Computed values

With r2SCAN on HSE06 geometries, we obtain for In on Ga's site next to Mn on Ga's site in wurtzite GaN in P63mc (charge 0, spin 2, about Cs symmetry) a net spin on all the Ga atoms of 0.12 electrons, a net spin on all the In atoms of 0.01 electrons, a net spin on all the Mn atoms of 3.70 electrons and a net spin on all the N atoms of 0.18 electrons.